Within HSE06-D3(BJ)//r2SCAN+rVV10, the ligand transfer F* + AlCl(CH3)2 → CH3* + AlFCl(CH3), which hands CH3 to a top Si atom (originally bonded to 3 N and 1 F) on β-Si3N4(0001) with 6.0 F and 6.0 NH per nm² (1.50 nm² cell) (remark: r2SCAN+rVV10 missed its lab check on barriers; a higher saddle may lie on the way) is found to have an activation barrier relative to the adsorbed state of 1.83 eV, an ETS − E_separated reactants of 0.86 eV, a barrier for the reverse step, starting from the adsorbed products of 1.72 eV and a max_(i<j) (Ej − Ei) along the reaction path, including desorption of 1.83 eV.
The etch step *TaCl + *Cl → TaCl2(g) (the Ta is an adatom, and takes Cl from the terrace) on Ta(110) with 0.8 Cl per nm² on its terrace (1.23 nm² cell) was studied in RPBE//r2SCAN+rVV10 (remark: not checked against measurements; a higher saddle may lie on the way; its electronic state is in doubt), where its reaction barrier equals 0.27 eV.
Within RPBE//r2SCAN+rVV10, the reaction O-H* + O-Ta(NMe2)4* → (O)2Ta(NMe2)3* + HNMe2 (later ligand exchange; following O-H* + Ta(NMe2)5 → O-Ta(NMe2)4* + HNMe2; the grafted Ta is bonded to one O of the surface) on OH-terminated amorphous SiO₂ (4.1 OH/nm²) (1.45 nm² cell) (remark: r2SCAN+rVV10 missed its lab check on barriers; one patch of a glass that a learned potential made; the saddle may be that of another motion) is found to have an energy barrier of 0.48 eV, a ΔE‡_rev (adsorbed products) of 1.05 eV and a ΔE‡_overall, largest rise from any state to a subsequent one, desorption step included of 0.48 eV.
Within RPBE//r2SCAN+rVV10, the ligand transfer F* + Hacac → acac* + HF, which hands acac to the added Hf atom (originally bonded to 6 F) on HfF₄(100) with one added HfF₄ unit (1.52 nm² cell) (remark: r2SCAN+rVV10 missed its lab check on barriers; a higher saddle may lie on the way; a lower path may exist) is found to have an activation energy from an intermediate of 0.89 eV, an ETS − E_separated reactants of 0.81 eV and a reverse activation energy from an intermediate of 1.41 eV.
Within PBE0-D3(BJ) on r2SCAN+rVV10 geometries, the reaction Si-C + HBr → Si-Br + H-C of one molecule with one Si-C bond in organosilicate glass (SiCOH) with 25% of its bridges as Si-CH₂-Si (Si₃₂C₁₆O₄₈H₃₂ model) (at the bond with the lowest transition state found) (remark: barely checked against measurements; the glass is a bond-switching model; probably about 0.2 eV too low, to judge by coupled cluster on molecules) is found to have a barrier height from the molecule's lowest-energy configuration adjacent to the bond of 1.48 eV.
The etch step (*Ge)2GeF2 + F(g) → (*Ge)GeF3 + *Ge• (F• breaking the Ge-Ge back bond; once the site has reacted with 1 HF) on (2×1)-reconstructed Ge(100) carrying one H on every dimer atom (1.28 nm² cell) was studied in rev-vdW-DF2//r2SCAN+rVV10 (remark: r2SCAN+rVV10 missed its lab check on barriers; a barrierless path may exist; its electronic state is in doubt; semilocal DFT tends to lower or remove radicals' barriers; the saddle covers only part of the step; the saddle may be that of another motion), where its ETS − EIS equals 0.13 eV, its ETS − E_separated reactants equals -3.17 eV and its reverse activation energy from an intermediate equals 0.45 eV.
The etch step (*Ge)2(*SiH)Ge• + COF2(g) → (*Ge)2(*SiH)GeF + COF(g) (the dangling bond taking F from COF2) on H-terminated Si₀.₅Ge₀.₅(100)-(2×1) with one H per dimer atom (1.22 nm² cell) was studied in HSE06-D3(BJ)//r2SCAN+rVV10 with a ωB97M-V cluster correction (remark: r2SCAN+rVV10 missed its lab check on barriers; one random arrangement of the alloy; semilocal DFT tends to lower or remove radicals' barriers), where its activation barrier relative to the adsorbed reactants equals 1.63 eV, its energy of the transition state with respect to the infinitely separated reactants equals 1.43 eV, its ΔE‡_rev (adsorbed products → TS) equals 1.18 eV and its ΔE_overall (maximum of later-state minus earlier-state energy, incl. desorption) equals 1.63 eV.
Within rev-vdW-DF2//r2SCAN+rVV10, the etch step (*NH)(*O)SiF2 + HF(g) → (*NH)SiF3 + *OH (HF breaking the Si-O back bond, with a neighbouring group of the surface as the proton's relay; once the site has reacted with 1 HF) on amorphous Si₂N₂O with NH₂, OH and NH surface densities of 1.7, 3.4 and 3.4 nm⁻², respectively (at the Si that starts bonded to F at 1.58, F at 1.60, O at 1.62 and N at 1.68 Å, whose 1.62 Å bond breaks, 1.18 nm² cell) (remark: r2SCAN+rVV10 missed its lab check on barriers; a higher saddle may lie on the way; its edge-sharing tetrahedra may be unusually reactive; one patch of a glass that a learned potential made; one site of one small amorphous model; the surface is metastable, as it has a lower form) is found to have an activation barrier relative to the adsorbed reactants of 1.10 eV, an energy of the transition state with respect to the infinitely separated reactants of 0.11 eV and a reverse activation energy from an intermediate of 0.84 eV.
The reaction H2(g) + Cl* → H* + HCl(g) (exchange with a surface group; the molecule's H atom bonds to the surface group's Cl atom, and the rest of the molecule stays on the surface) at a surface Ga atom on GaSb (110) surface, otherwise clean (a neighbouring Sb bears H, 1.58 nm² cell) was studied in RPBE//r2SCAN+rVV10 (remark: not checked against measurements), where its activation barrier relative to the adsorbed state equals 1.02 eV, its ETS − E(separated reactants) equals 1.07 eV, its ΔE‡_rev (adsorbed products) equals 0.19 eV and its ΔE‡_overall, largest rise from any state to a subsequent one, desorption step included equals 1.07 eV.
The reaction OH* + NH3 → NH2* + H2O (surface group's replacement) on hydroxylated β-Ga2O3(010), with 5.8 terminal OH and 5.8 bridging OH per nm² (1.37 nm² cell) was studied in HSE06-D3(BJ)//r2SCAN+rVV10 (remark: not checked against measurements; the barrier may be largely the molecule's release from another site), where its activation barrier relative to the adsorbed state equals 1.08 eV, its ETS − E(separated reactants) equals -0.01 eV, its ΔE‡_rev (adsorbed products) equals 0.30 eV and its ΔE‡_overall, largest rise from any state to a subsequent one, desorption step included equals 1.36 eV.
The reaction CoCp(CO)2 → Co(C5H5)(CO)* + CO* (dissociative adsorption) on clean Ag(111) (1.15 nm² cell) was studied in rev-vdW-DF2//r2SCAN+rVV10 (remark: r2SCAN+rVV10 missed its lab check on barriers), where its activation barrier relative to the adsorbed state equals 0.84 eV, its ETS − E(separated reactants) equals 0.32 eV, its reverse activation energy equals 0.19 eV and its maximum uphill energy along the reaction pathway, from any state to any later one equals 0.84 eV.
The reaction SiH3* → SiH2* + H* (decomposition of an adsorbed fragment; the group's H moves to a surface Ga atom that is two bonds from its site, and its Si atom bonds to a surface As atom that is three or more bonds from its site) at two bonded surface atoms (Ga-SiH3 and As-H) on GaAs (110) surface, otherwise clean (1.35 nm² cell) was studied in rev-vdW-DF2//r2SCAN+rVV10 (remark: r2SCAN+rVV10 missed its lab check on barriers), where its energy barrier equals 0.97 eV and its reverse activation energy equals 0.77 eV.
The reaction NH3(g) + CH3* → NH2* + CH4(g) (exchange with a surface group; the molecule's H atom bonds to the surface group's C atom, and the rest of the molecule stays on the surface) at a surface Ga atom on otherwise hydrogen-passivated GaN(0001) with an in-plane strain of −3.0% (H on three top atoms in four, a neighbouring Ga bears H, 0.99 nm² cell) was studied in ωB97M-V//r2SCAN+rVV10 (remark: not checked against measurements), where its activation barrier relative to the adsorbed state equals 1.69 eV, its ETS − E(separated reactants) equals -0.31 eV and its ΔE‡_rev (adsorbed products) equals 0.34 eV.
The reaction O-H* + Si(nPr)Cl3 → O-Si(nPr)Cl2* + HCl (first ligand exchange) on hydroxylated α-Al₂O₃(0001) with 15.3 bridging OH/nm² (1.37 nm² cell) was studied in RPBE//r2SCAN+rVV10 (remark: r2SCAN+rVV10 missed its lab check on barriers), where its E_act, greatest rise from an energy minimum to a first-order saddle point equals 1.62 eV and its backward barrier, largest climb from a minimum to a saddle equals 1.00 eV.
Within rev-vdW-DF2//r2SCAN+rVV10, the etch step (*AsH)(*Cl)InCl2 → the surface without it + InCl3(g) (InCl3 leaving; once the site has reacted with 3 HCl) on bare (110) facet of InAs (1.57 nm² cell) (remark: not checked against measurements; it's only for a move to another site; the saddle may be that of another motion) is found to have a reaction barrier of 0.58 eV, a barrier for the reverse step, starting from the adsorbed products of 0.58 eV and a max_(i<j) (Ej − Ei) along the reaction path, including desorption of 1.59 eV.
Within RPBE//r2SCAN+rVV10, the reaction CH3* + H* → CH4(g) (recombinative desorption) at facing atoms of two dimer rows (Si-CH3 and Si-H) on otherwise H-covered Si(001)-2×1 (2.36 nm² cell) (remark: r2SCAN+rVV10 missed its lab check on barriers) is found to have an energy barrier of 2.85 eV and a ΔE‡_rev (adsorbed products → TS) of 1.02 eV.
Within ωB97M-V//r2SCAN+rVV10, the reaction O-H* + TiCp2Cl2 → O-Ti(C5H5)2Cl* + HCl (first ligand exchange) on hydroxylated anatase TiO2(001), with 4.7 terminal OH per nm² (1.28 nm² cell) (remark: r2SCAN+rVV10 missed its lab check on barriers; a lower path may exist) is found to have an activation barrier relative to the adsorbed state of 1.21 eV, an ETS − E(separated reactants) of 0.23 eV and a reverse activation energy from an intermediate of 1.58 eV.
Within rev-vdW-DF2//r2SCAN+rVV10, the etch step *RuF3 + *F → RuF4(g) (the Ru is an adatom, and takes F from the terrace) on RuAl(110) with 1.0 F per nm² on its terrace (1.00 nm² cell) (remark: not checked against measurements; a higher saddle may lie on the way; its electronic state is in doubt; r2SCAN+rVV10's magnetism here may be an artefact) is found to have a reaction barrier of 1.15 eV and a barrier for the reverse step, starting from the adsorbed products of 0.14 eV.
The ligand transfer F* + BCl3 → Cl* + BFCl2, which hands Cl to the added Zn atom (originally bonded to 5 F) on ZnF₂(110) with one added ZnF₂ unit (1.65 nm² cell) was studied in rev-vdW-DF2//r2SCAN+rVV10 (remark: r2SCAN+rVV10 missed its lab check on barriers), where its activation barrier relative to the adsorbed state equals 0.11 eV, its ETS − E_separated reactants equals -1.23 eV and its barrier for the reverse step, starting from the adsorbed products equals 0.13 eV.
The etch step *Al + *NH2 + HBr(g) → *Al-Br + NH3(g) (HBr turning NH2 into NH3; once the site has reacted with 1 HBr) on AlN(10-10), with one F on each top Al and one H on each top N (0.93 nm² cell) was studied in HSE06-D3(BJ)//r2SCAN+rVV10 (remark: not checked against measurements; a higher saddle may lie on the way; a lower path may exist; includes the relief of any strain from the step before; the reference surface relaxed to a lower form; the saddle covers only a later part of the step), where its activation barrier relative to the adsorbed reactants equals 3.01 eV and its energy of the transition state with respect to the infinitely separated reactants equals 2.56 eV.
Within r2SCAN+rVV10, the ligand transfer F* + SiCl3(CH3) → Cl* + SiFCl2(CH3), which hands Cl to a top Ga atom (originally bonded to 5 F) on five-coordinate site of GaF₃(01-12) (2.01 nm² cell) (remark: this method missed its lab check on barriers) is found to have an activation barrier relative to the adsorbed state of 0.41 eV, an ETS − E_separated reactants of -0.50 eV and a barrier for the reverse step, starting from the adsorbed products of 0.98 eV.
Within ωB97M-V//r2SCAN+rVV10, the ligand transfer O* + Hacnac → O-H* + acnac* (acnac = 4-iminopent-2-en-2-olate), which hands acnac to a top Hf atom (originally bonded to 6 O) on clean m-HfO₂(-111) (1.31 nm² cell) (remark: not checked against measurements; the barrier may be largely the molecule's release from another site) is found to have an activation barrier relative to the adsorbed state of 0.47 eV, an ETS − E_separated reactants of -1.83 eV and a reverse activation energy of 0.64 eV.
The reaction La-O + NH3 → La-NH2 + H-O of one molecule with one La-O bond in amorphous La2Si2O7 (at one 2.43 Å bond picked as typical, with the attacked La bonded to 8 O, and the leaving O to 1 Si and 2 La at angles of 108° and 157° to the bond) was studied in rev-vdW-DF2 on r2SCAN+rVV10 geometries (remark: barely checked against measurements; a learned potential made the glass; other bonds change too; probably about 0.2 eV too low, to judge by coupled cluster on molecules; the search is unsure in glasses with a metal; a higher saddle may lie on the way), where its barrier height from the molecule's lowest-energy configuration adjacent to the bond equals 0.45 eV.
Within rev-vdW-DF2//r2SCAN+rVV10, the reaction S (adatom) + Si (top layer) → S (top layer) + Si (adatom) (an adatom's exchange into the top layer) on biaxially strained (+3.0%) clean Si(001)-(2×1) (2.51 nm² cell) (remark: not checked against measurements; a bare dimer is flat rather than buckled in some state; a lower path may exist; a structure isn't fully relaxed; on this stretched face a flat dimer may be lower) is found to have an activation barrier relative to an intermediate of 1.96 eV and a reverse activation energy of 0.88 eV.
Within HSE06-D3(BJ)//r2SCAN+rVV10, the etch step *GeBr2 + HBr(g) → *GeBr2-Br + H (on 1 O) (HBr splitting its H-Br bond; once the site has reacted with 2 HBr) on bare (110)-oriented rutile GeO₂ surface (1.07 nm² cell) (remark: not checked against measurements; sensitive to the slab's thickness) is found to have an activation barrier relative to the adsorbed reactants of 1.14 eV, an energy of the transition state with respect to the infinitely separated reactants of 0.58 eV and a largest energy rise from any state to a later one on the reaction profile (overall barrier) of 1.14 eV.
The ligand transfer Cl* + Hdmae → dmae* + HCl (dmae = 2-dimethylaminoethoxide), which hands dmae to a top Ni atom (originally bonded to 5 Cl) on NiCl2(10-14) (1.44 nm² cell) was studied in rev-vdW-DF2//r2SCAN+rVV10 (remark: r2SCAN+rVV10 missed its lab check on barriers; a higher saddle may lie on the way; a lower path may exist; the barrier may be largely the molecule's release from another site), where its activation barrier relative to the adsorbed state equals 1.51 eV, its ETS − E_separated reactants equals 0.19 eV and its barrier for the reverse step, starting from the adsorbed products equals 0.77 eV.
Within HSE06-D3(BJ)//r2SCAN+rVV10, the reaction NH3(g) → NH2* + H* (dissociative adsorption; NH2 goes to the In atom and H to the N atom) at two bonded surface atoms (bare In and bare N) on bare GaN(10-10) (1.32 nm² cell) (remark: r2SCAN+rVV10 missed its lab check on barriers) is found to have an activation barrier relative to the adsorbed state of 0.83 eV, an ETS − E(separated reactants) of -0.86 eV and a reverse activation energy of 1.25 eV.
Within r2SCAN on r2SCAN+rVV10 geometries, the reaction Si-N + HBr → Si-Br + H-N of one molecule with one Si-N bond in amorphous phase of Si₄O₅N₂ (at the bond with the lowest transition state found) (remark: barely checked against measurements; a learned potential made the glass; probably about 0.2 eV too low, to judge by coupled cluster on molecules; the attacked bond doesn't fully break) is found to have a barrier height from the molecule's lowest-energy configuration adjacent to the bond of 0.22 eV.
Within ωB97M-V//r2SCAN+rVV10, the etch step *PH2 + *PH → *P + PH3(g) (PH3 forming from PH2 and a neighbouring PH; once the site has reacted with 3 HBr) on bare (110) facet of InP (1.47 nm² cell) (remark: not checked against measurements; a higher saddle may lie on the way; the initial surface may have a lower form; the reference surface relaxed to a lower form; the saddle covers only a later part of the step) is found to have a reaction barrier of 1.26 eV.
Within RPBE//r2SCAN+rVV10, the ligand transfer O* + BF3 → O-BF2* + F*, which hands F to a top Mg atom (originally bonded to 5 O) on bare (100) facet of MgO (1.41 nm² cell) (remark: not checked against measurements; a lower path may exist; the saddle may be that of another motion) is found to have an activation barrier relative to the adsorbed state of 1.74 eV, an ETS − E_separated reactants of 0.49 eV and a reverse activation energy of 0.08 eV.
Within RPBE//r2SCAN+rVV10, the reaction O-H* + O-SiH(NMe2)2* → (O)2SiH(NMe2)* + HNMe2 (later ligand exchange; following O-H* + SiH(NMe2)3 → O-SiH(NMe2)2* + HNMe2; the grafted Si is bonded to one O of the surface) on amorphous InGaZnO4 with 6.9 OH per nm² (1.16 nm² cell) (remark: r2SCAN+rVV10 missed its lab check on barriers; may be largely strain; one patch of a glass that a learned potential made) is found to have an E_act, greatest rise from an energy minimum to a first-order saddle point of 1.43 eV and a backward barrier, largest climb from a minimum to a saddle of 0.86 eV.
The ligand transfer F* + AlCl(CH3)2 → Cl* + AlF(CH3)2, which hands Cl to a top Al atom (originally bonded to 5 F) on α-AlF3(01-12) at its fivefold site (1.92 nm² cell) was studied in RPBE//r2SCAN+rVV10 (remark: r2SCAN+rVV10 missed its lab check on barriers; a lower path may exist; no saddle was found; the ligand ends on another atom), where its activation barrier relative to the adsorbed state equals 1.24 eV.